| Compound | Symmetry | Case | Functional | Remark | Result |
|---|---|---|---|---|---|
| AlSb | F-43m | P_{i} | r2SCAN+rVV10 with HSE06 band edges | a lower state may be missing; a charge may not be stable; such peaks were too low in GaN | peak emission energy E_em for electron capture at charge 0 (if radiative) 0.83 eV |
| HfO2(-111) (monoclinic, hydroxylated, terminal OH 2.3/nm², bridging OH 2.3/nm²) | - | reaction Hf(NMe2)4 → HfC6H18N3* + C2H6N(H)* (in which the surface's O-H bond parts, with what it took from the surface in brackets; Hf(NMe2)4 = tetrakis(dimethylamido)hafnium), 1.31 nm² cell, gas at 10 Pa | transition-state theory on optB88-vdW//r2SCAN+rVV10 | r2SCAN+rVV10 missed its lab check on sticking probabilities; with estimated vibrations | log10 of the rate constant from the adsorbed state in s⁻¹ at 250 °C 3.4 |
| α-cristobalite SiO2(101) with 4.9 Q³ silanols/nm² | - | O atom (in C9H21HfO3; bonded to C and Hf; accepting an H bond from O; one of 3 alike) of the adsorbed product of the step O-H* + Hf(OiPr)4 → O-Hf(OiPr)3* + iPrOH, coverage 0.61 per nm² | r2SCAN on r2SCAN+rVV10 geometries | the product may have lower forms | ground-state q_Bader(O) -1.22 e; Bader charge of O with the core hole (hole charge included) -0.71 e; change in adsorbate Bader electron population from the ground state to the core-hole state (overestimates electron transfer) 0.15; max–min spread in initial-state O 1s chemical shifts among like atoms 0.10 eV |
| unsupported (100) nanosheet of 4 cation layers taken from the θ polymorph of Al2O3 (C2/m) | - | indexed on a 11.8 × 2.9 × 5.6 Å cell, bare | one-shot HSE06 on r2SCAN+rVV10 orbitals and geometries | not checked against measurements; the k-mesh can miss a band edge | ionisation energy I (mean of top and bottom faces) 8.08 eV; electron affinity referenced to the mean vacuum level of the two surfaces 1.87 eV; theoretical electronic band gap (counting any surface states) 6.2 eV |
| gas-phase ion-pair formation e⁻ + InBr3(NCMe) → InBr3⁻ + MeCN⁺ + e⁻ | - | NCMe: acetonitrile | r2SCAN-D4//ωB97X-D3(BJ) | not checked against measurements | thermochemical reaction threshold ΔE(0 K) 10.00 eV |
| gas-phase dissociative ionization e⁻ + Nb(OEt)3 → Nb(OEt)2⁺ + OEt + 2 e⁻ | - | - | PBE0-D3(BJ)//ωB97X-D3(BJ) | not checked against measurements; a structure keeps a stray imaginary mode | thermochemical reaction threshold ΔE(0 K) 10.31 eV |
| amorphous Si3N4 with surface densities of 4.3 NH2 and 4.3 NH per nm² | - | bis(diethylamino)silane adsorbed, 2.33 nm² cell, gas at 10 Pa | transition-state theory on HSE06-D3(BJ)//r2SCAN+rVV10 | not checked against measurements; one patch of a glass that a learned potential made; the slab has a lower form | lg θ_eq for molecular adsorption at 250 °C, with no reactions considered -6.0 |
| germanium-doped tetragonal-phase HfO2 (P42/nmc), doping level 18.8% of cation sites | - | stress-free, one quasi-random Hf26Ge6O64 cell | LDA | not checked against measurements; the tetragonal cell is distorted, and is tetragonal only on average | tr(ε_∞)/3 5.04 |